Simulation summary

[r2SCAN] hexagonal ZrNiAuAl (P63mc, No. 186): volume = 16.4 Å³/atom
[r2SCAN+rVV10] rhombohedral K8AuI4Br3 (R-3m, No. 166): volume = 38.9 Å³/atom